interstitial H near the interface of HfO2 on GaAs(110), 1.9 Å into the GaAs from interface 2, the lower (110) face of GaAs against HfO2, bonded to 1 As + 1 Ga at charge +1, bonded to 1 Ga at charge -1, Fermi level at the VBM of GaAs, against H2 molecules by r2SCAN meta-GGA (remark: one site in one model; includes a wider rearrangement of the stack; not converged with the cell's size; not checked against measurements) → formation energy (charge -1) 1.46 eV